First-principles data

Calculations on a single Mo adatom on bare GaN(10-10) with r²SCAN+rVV10 (remark: this method missed its lab check on barriers; the adatom is metastable, as it's lower once it enters or rearranges the surface; assumes that the spin changes freely along the path) yield a hopping diffusion barrier in the second easiest direction of 1.604 eV.
With r²SCAN+rVV10, we obtain for a single Au adatom on Si(100)-(2×1):Cl (1 Cl per Si dimer atom) (remark: this method missed its lab check on barriers; it lies within the top layers, so is no ordinary adatom; may depend on the cell and k-mesh) a hopping diffusion barrier in the second easiest direction of 0.866 eV.